First-principles data

formula	symmetry	system	functional	remark	ionization energy [eV]
CoBaP<sub>2</sub>O<sub>7</sub>(010) slab	P-1	terminated by O over O and O, from the bulk band edges	HSE	-	7.5
Sn<sub>2</sub>BaS<sub>4</sub>(100) slab	Pnma	terminated by SnS over 2 S, from the bulk band edges	r²SCAN+rVV10	-	5.4
VAgP<sub>2</sub>O<sub>7</sub>(10-1) slab	P2<sub>1</sub>/c	terminated by O (out of PO) over O, P (out of PO), O, O, P, 3 O, AgV, AgV, 3 O, P, O, O and PO, from the bulk band edges	HSE	-	7.7
YRbTe<sub>2</sub>(10-11) slab	P6<sub>3</sub>/mmc	terminated by a half-occupied layer of Y over Rb, from the bulk band edges	r²SCAN+rVV10	-	3.8
copper selenophosphate(001) slab	I-42m	terminated by a half-occupied layer of Cu over 2 Se, from the bulk band edges	HSE	-	5.0
MgVO3	Cmcm	(010) surface, ending in O over MgV, from the bulk band edges	HSE	-	7.4
6H-perovskite Ru<sub>2</sub>BiBa<sub>3</sub>O<sub>9</sub>(001) slab	-	terminated by a half-occupied layer of Bi over O, from the bulk band edges	r²SCAN	-	3.6
Au<sub>2</sub>BaP<sub>4</sub>(001) slab	Fddd	terminated by a half-occupied layer of Ba over 2 P, from the bulk band edges	HSE	-	2.5
Al<sub>2</sub>Ca<sub>3</sub>N<sub>4</sub>(001) slab	P2<sub>1</sub>/c	terminated by N over Ca, from the bulk band edges	HSE	-	3.9
BaPd2O3	I41/amd	(001) surface, ending in half a plane of Pd over BaO3, from the bulk band edges	HSE	-	4.6
InSiTe<sub>3</sub>(10-11) slab	P-31m	terminated by Te over In, from the bulk band edges	r²SCAN+rVV10	-	5.4
Ba4Zr3TiO12	I4mm	(100) surface, ending in Ba4O4 over Zr3TiO8, from the bulk band edges	r²SCAN	-	3.7
high-temperature Ru<sub>2</sub>Ge<sub>3</sub>(100) slab	-	terminated by a half-occupied layer of Ge over Ge and 2 Ru, from the bulk band edges	r²SCAN	-	4.5
NbLi<sub>2</sub>F<sub>6</sub>(10-10) slab	P-31m	terminated by LiF<sub>2</sub> over NbF<sub>2</sub>, from the bulk band edges	r²SCAN	-	3.9
In<sub>2</sub>BaP<sub>2</sub>(0001) slab	P6<sub>3</sub>/mmc	terminated by a half-occupied layer of Ba over P, from the bulk band edges	HSE	The ionisation energy lies outside the usual range, so it may be wrong	1.1
BaCrO4	Pnma	(210) surface, ending in O over O and BaCrO2, from the bulk band edges	r²SCAN	-	8.0
Tb<sub>3</sub>Si<sub>2</sub>S<sub>8</sub>I(20-1) slab	C2/c	terminated by S over S and S, from the bulk band edges	r²SCAN	4f levels left out	6.9
AgLaTeS(0001) slab	R-3m	terminated by Ag over Te, from the bulk band edges	HSE	-	5.6
MgCd3Te4	Amm2	(010) surface, ending in half a plane of Cd2Te2 over MgCdTe2, from the bulk band edges	r²SCAN+rVV10	-	5.8
IrFeZnO<sub>6</sub>(0001) slab	P-31c	terminated by 3 O over FeIr, from the bulk band edges	HSE	-	7.7
TaWO4	Cmmm	(010) surface, ending in O over TaWO2, from the bulk band edges	r²SCAN+U	-	4.9
CsNiF3	R-3m	(10-11) surface, ending in Cs over F, from the bulk band edges	r²SCAN+U	-	6.5
wurtz-stannite CdAg<sub>2</sub>SiS<sub>4</sub>(010) slab	-	terminated by Ag<sub>2</sub>S<sub>2</sub> over SiS, from the bulk band edges	r²SCAN	-	5.6
thallium tetrafluoroborate(101) slab	Pnma	terminated by Tl over 2 F, from the bulk band edges	r²SCAN	-	7.5